Calculated properties

amorphous Ge5Te64Se31; r2SCAN+rVV10 (remark: a learned potential made the glass; its conductivities tend to be high); Cahill-Pohl lower limit to the thermal conductivity at 300 K 0.23 W/(m K); high-temperature minimum thermal conductivity (Cahill model) 0.23 W/(m K); longitudinal wave velocity 2.12 km s⁻¹; shear wave speed 1.13 km s⁻¹
C38Si37H25 glass (1.793 g/cm3); r2SCAN+rVV10 (remark: a learned potential made the glass); Cahill-Pohl lower limit to the thermal conductivity at 300 K 1.3 W/(m K); high-temperature minimum thermal conductivity (Cahill model) 1.6 W/(m K); longitudinal wave velocity 7.66 km s⁻¹; shear wave speed 4.74 km s⁻¹
34.2Al2O3–65.8SiO2 glass (mol%); r2SCAN+rVV10 (remark: a learned potential made the glass); Cahill-Pohl lower limit to the thermal conductivity at 300 K 1.2 W/(m K); high-temperature minimum thermal conductivity (Cahill model) 1.4 W/(m K); longitudinal wave velocity 6.44 km s⁻¹; shear wave speed 3.72 km s⁻¹
amorphous Sn38Ga32In30 oxide; r2SCAN+rVV10 (remark: a learned potential made the glass); Cahill-Pohl lower limit to the thermal conductivity at 300 K 0.95 W/(m K); high-temperature minimum thermal conductivity (Cahill model) 1.1 W/(m K); longitudinal wave velocity 5.21 km s⁻¹; shear wave speed 2.64 km s⁻¹
Ge23In17Se60 glass; r2SCAN+rVV10 (remark: a learned potential made the glass; its conductivities tend to be high); Cahill-Pohl lower limit to the thermal conductivity at 300 K 0.32 W/(m K); high-temperature minimum thermal conductivity (Cahill model) 0.33 W/(m K); longitudinal wave velocity 2.64 km s⁻¹; shear wave speed 1.42 km s⁻¹
Sb21Ag15Te56Se8 glass; r2SCAN+rVV10 (remark: a learned potential made the glass; its conductivities tend to be high); Cahill-Pohl lower limit to the thermal conductivity at 300 K 0.27 W/(m K); high-temperature minimum thermal conductivity (Cahill model) 0.28 W/(m K); longitudinal wave velocity 2.46 km s⁻¹; shear wave speed 1.25 km s⁻¹
B50N50 glass (2.735 g/cm3); r2SCAN+rVV10 (remark: a learned potential made the glass); Cahill-Pohl lower limit to the thermal conductivity at 300 K 1.9 W/(m K); high-temperature minimum thermal conductivity (Cahill model) 3.8 W/(m K); longitudinal wave velocity 12.1 km s⁻¹; shear wave speed 7.11 km s⁻¹
37.9La2O3–57.1ZrO2–5Ta2O5 glass (mol%); r2SCAN+rVV10 (remark: a learned potential made the glass); Cahill-Pohl lower limit to the thermal conductivity at 300 K 0.83 W/(m K); high-temperature minimum thermal conductivity (Cahill model) 0.92 W/(m K); longitudinal wave velocity 4.97 km s⁻¹; shear wave speed 2.49 km s⁻¹
amorphous Si78Zr22 oxynitride with 76% N; r2SCAN+rVV10 (remark: a learned potential made the glass); Cahill-Pohl lower limit to the thermal conductivity at 300 K 1.4 W/(m K); high-temperature minimum thermal conductivity (Cahill model) 1.9 W/(m K); longitudinal wave velocity 8.19 km s⁻¹; shear wave speed 4.60 km s⁻¹
38.7In2O3–22.6Ga2O3–38.7ZnO glass (mol%); r2SCAN+rVV10 (remark: a learned potential made the glass); Cahill-Pohl lower limit to the thermal conductivity at 300 K 0.92 W/(m K); high-temperature minimum thermal conductivity (Cahill model) 1.0 W/(m K); longitudinal wave velocity 4.99 km s⁻¹; shear wave speed 2.52 km s⁻¹
65.9SiO2–22B2O3–12.2ZnO glass (mol%); r2SCAN+rVV10 (remark: a learned potential made the glass; the cells have voids); Cahill-Pohl lower limit to the thermal conductivity at 300 K 0.95 W/(m K); high-temperature minimum thermal conductivity (Cahill model) 1.1 W/(m K); longitudinal wave velocity 5.13 km s⁻¹; shear wave speed 2.97 km s⁻¹
amorphous Zr66Al34 oxide; r2SCAN+rVV10 (remark: a learned potential made the glass); Cahill-Pohl lower limit to the thermal conductivity at 300 K 1.2 W/(m K); high-temperature minimum thermal conductivity (Cahill model) 1.4 W/(m K); longitudinal wave velocity 6.35 km s⁻¹; shear wave speed 3.31 km s⁻¹
Ge39Te33Se28 glass; r2SCAN+rVV10 (remark: a learned potential made the glass; its conductivities tend to be high); Cahill-Pohl lower limit to the thermal conductivity at 300 K 0.29 W/(m K); high-temperature minimum thermal conductivity (Cahill model) 0.29 W/(m K); longitudinal wave velocity 2.42 km s⁻¹; shear wave speed 1.34 km s⁻¹
amorphous Si51C21N15H13 at 2.253 g/cm³; r2SCAN+rVV10 (remark: a learned potential made the glass); Cahill-Pohl lower limit to the thermal conductivity at 300 K 1.3 W/(m K); high-temperature minimum thermal conductivity (Cahill model) 1.8 W/(m K); longitudinal wave velocity 8.27 km s⁻¹; shear wave speed 5.11 km s⁻¹
Ge29Te71 glass; r2SCAN+rVV10 (remark: a learned potential made the glass; its conductivities tend to be high); Cahill-Pohl lower limit to the thermal conductivity at 300 K 0.24 W/(m K); high-temperature minimum thermal conductivity (Cahill model) 0.25 W/(m K); longitudinal wave velocity 2.23 km s⁻¹; shear wave speed 1.22 km s⁻¹
Ge47S53 glass; r2SCAN+rVV10 (remark: a learned potential made the glass; its conductivities tend to be high); Cahill-Pohl lower limit to the thermal conductivity at 300 K 0.46 W/(m K); high-temperature minimum thermal conductivity (Cahill model) 0.48 W/(m K); longitudinal wave velocity 3.34 km s⁻¹; shear wave speed 1.92 km s⁻¹
amorphous Al80Li20 oxide; r2SCAN+rVV10 (remark: a learned potential made the glass); Cahill-Pohl lower limit to the thermal conductivity at 300 K 1.4 W/(m K); high-temperature minimum thermal conductivity (Cahill model) 1.9 W/(m K); longitudinal wave velocity 7.86 km s⁻¹; shear wave speed 4.38 km s⁻¹
38.5In2O3–46.2HfO2–15.4Ga2O3 glass (mol%); r2SCAN+rVV10 (remark: a learned potential made the glass); Cahill-Pohl lower limit to the thermal conductivity at 300 K 0.85 W/(m K); high-temperature minimum thermal conductivity (Cahill model) 0.93 W/(m K); longitudinal wave velocity 4.58 km s⁻¹; shear wave speed 2.33 km s⁻¹
57.5Al2O3–42.5GeO2 glass (mol%); r2SCAN+rVV10 (remark: a learned potential made the glass); Cahill-Pohl lower limit to the thermal conductivity at 300 K 1.3 W/(m K); high-temperature minimum thermal conductivity (Cahill model) 1.6 W/(m K); longitudinal wave velocity 6.69 km s⁻¹; shear wave speed 3.75 km s⁻¹
56ZnO–44SnO2 glass (mol%); r2SCAN+rVV10 (remark: a learned potential made the glass); Cahill-Pohl lower limit to the thermal conductivity at 300 K 0.95 W/(m K); high-temperature minimum thermal conductivity (Cahill model) 1.1 W/(m K); longitudinal wave velocity 5.14 km s⁻¹; shear wave speed 2.59 km s⁻¹
Ge6Te77S17 glass; r2SCAN+rVV10 (remark: a learned potential made the glass; the alloy has partly unmixed; its conductivities tend to be high); Cahill-Pohl lower limit to the thermal conductivity at 300 K 0.23 W/(m K); high-temperature minimum thermal conductivity (Cahill model) 0.24 W/(m K); longitudinal wave velocity 2.19 km s⁻¹; shear wave speed 1.16 km s⁻¹
Si24Se76 glass; r2SCAN+rVV10 (remark: a learned potential made the glass; its conductivities tend to be high); Cahill-Pohl lower limit to the thermal conductivity at 300 K 0.23 W/(m K); high-temperature minimum thermal conductivity (Cahill model) 0.24 W/(m K); longitudinal wave velocity 2.04 km s⁻¹; shear wave speed 1.09 km s⁻¹
53.5ZnO–27.8GeO2–7In2O3–11.8SnO2 glass (mol%); r2SCAN+rVV10 (remark: a learned potential made the glass); Cahill-Pohl lower limit to the thermal conductivity at 300 K 0.94 W/(m K); high-temperature minimum thermal conductivity (Cahill model) 1.0 W/(m K); longitudinal wave velocity 5.01 km s⁻¹; shear wave speed 2.54 km s⁻¹
64HfO2–36ZrO2 glass (mol%); r2SCAN+rVV10 (remark: a learned potential made the glass); Cahill-Pohl lower limit to the thermal conductivity at 300 K 0.96 W/(m K); high-temperature minimum thermal conductivity (Cahill model) 1.1 W/(m K); longitudinal wave velocity 5.13 km s⁻¹; shear wave speed 2.64 km s⁻¹
amorphous C35H34Si31 at 1.958 g/cm³; r2SCAN+rVV10 (remark: a learned potential made the glass); Cahill-Pohl lower limit to the thermal conductivity at 300 K 1.5 W/(m K); high-temperature minimum thermal conductivity (Cahill model) 2.0 W/(m K); longitudinal wave velocity 8.00 km s⁻¹; shear wave speed 5.04 km s⁻¹
Si78H12O10 glass (2.380 g/cm3); r2SCAN+rVV10 (remark: a learned potential made the glass); Cahill-Pohl lower limit to the thermal conductivity at 300 K 1.1 W/(m K); high-temperature minimum thermal conductivity (Cahill model) 1.3 W/(m K); longitudinal wave velocity 7.38 km s⁻¹; shear wave speed 4.13 km s⁻¹
81.8TiO2–10.5Ta2O5–7.7BaO glass (mol%); r2SCAN+rVV10 (remark: a learned potential made the glass); Cahill-Pohl lower limit to the thermal conductivity at 300 K 1.0 W/(m K); high-temperature minimum thermal conductivity (Cahill model) 1.2 W/(m K); longitudinal wave velocity 5.55 km s⁻¹; shear wave speed 2.95 km s⁻¹
amorphous Al53Hf47 oxide; r2SCAN+rVV10 (remark: a learned potential made the glass); Cahill-Pohl lower limit to the thermal conductivity at 300 K 1.1 W/(m K); high-temperature minimum thermal conductivity (Cahill model) 1.3 W/(m K); longitudinal wave velocity 5.61 km s⁻¹; shear wave speed 2.92 km s⁻¹
Si12Se88 glass; r2SCAN+rVV10 (remark: a learned potential made the glass; its conductivities tend to be high); Cahill-Pohl lower limit to the thermal conductivity at 300 K 0.23 W/(m K); high-temperature minimum thermal conductivity (Cahill model) 0.23 W/(m K); longitudinal wave velocity 2.01 km s⁻¹; shear wave speed 1.07 km s⁻¹
amorphous Hf51Al49 oxide; r2SCAN+rVV10 (remark: a learned potential made the glass); Cahill-Pohl lower limit to the thermal conductivity at 300 K 1.1 W/(m K); high-temperature minimum thermal conductivity (Cahill model) 1.3 W/(m K); longitudinal wave velocity 5.69 km s⁻¹; shear wave speed 3.04 km s⁻¹
amorphous Zr48Ta29Al18Si5 oxide; r2SCAN+rVV10 (remark: a learned potential made the glass); Cahill-Pohl lower limit to the thermal conductivity at 300 K 0.97 W/(m K); high-temperature minimum thermal conductivity (Cahill model) 1.1 W/(m K); longitudinal wave velocity 5.14 km s⁻¹; shear wave speed 2.74 km s⁻¹
75.8HfO2–24.2Ta2O5 glass (mol%); r2SCAN+rVV10 (remark: a learned potential made the glass); Cahill-Pohl lower limit to the thermal conductivity at 300 K 0.86 W/(m K); high-temperature minimum thermal conductivity (Cahill model) 0.95 W/(m K); longitudinal wave velocity 4.51 km s⁻¹; shear wave speed 2.36 km s⁻¹